DFT results

| Compound | Symmetry | Method | Formation energy per atom [eV per atom] |
|---|---|---|---|
| monoclinic Sr$_2$IrZn$_2$ | C2/m, No. 12 | r2SCAN | -0.3 |
| monoclinic La$_5$Ga$_5$Al$_2$ | C2/m, No. 12 | r2SCAN | -0.6 |
| tetragonal MnFeCo$_2$Ir$_2$Ga$_2$ | P$\bar{4}$m2, No. 115 | r2SCAN | -0.4 |
| orthorhombic Ba$_2$Fe$_4$CP$_3$ | Amm2, No. 38 | r2SCAN | -0.6 |
| monoclinic Hf$_2$CoGe$_2$ | C2/m, No. 12 | r2SCAN | -0.6 |
| monoclinic CsNaTlCl$_6$ | Cm, No. 8 | r2SCAN+rVV10 | -1.4 |
| TlAg3ZrTe4 | P-43m | r2SCAN+rVV10 | -0.4 |
| tetragonal BaMn$_2$Ge$_2$ | I4/mmm, No. 139 | r2SCAN | -0.5 |
| orthorhombic CaPtGe$_2$ | Cmcm, No. 63 | r2SCAN | -0.8 |
| tetragonal Fe$_{13}$Ir$_3$ | P4/mmm, No. 123 | r2SCAN | -0.1 |
| cubic ZnPt(CN)$_6$ | Fm$\bar{3}$m, No. 225 | r2SCAN | 0.3 |
| V4W4Mo3 | I4/mmm | r2SCAN | -0.1 |
| Fe3RuIr4 | Pmma | r2SCAN | -0.1 |
| tetragonal Ga$_2$OsO$_6$ | P4$_2$/mnm, No. 136 | r2SCAN | -1.6 |
| orthorhombic Y$_3$Ni$_4$In$_4$ | Immm, No. 71 | r2SCAN | -0.4 |
| rhombohedral Ta$_2$V$_3$Ru | R$\bar{3}$m, No. 166 | r2SCAN | -0.3 |
| orthorhombic EuAu$_2$In$_4$ | Pnma, No. 62 | r2SCAN | -0.5 |
| orthorhombic La$_2$Ni$_2$Zn | Immm, No. 71 | r2SCAN | -0.3 |
| rhombohedral Rb$_2$Na$_2$CdP$_2$ | R$\bar{3}$m, No. 166 | r2SCAN+rVV10 | -0.4 |
| monoclinic KNaZrS$_3$ | C2/c, No. 15 | r2SCAN+rVV10 | -1.7 |
| orthorhombic YSc$_2$Rh | Pnma, No. 62 | r2SCAN | -0.5 |
| hexagonal Fe$_2$B$_3$ | P6$_3$/mmc, No. 194 | r2SCAN | 0.0 |
| orthorhombic LaMgZn$_5$ | Pnma, No. 62 | r2SCAN | -0.3 |
| rhombohedral GdHfN$_2$ | R$\bar{3}$m, No. 166 | r2SCAN | -1.9 |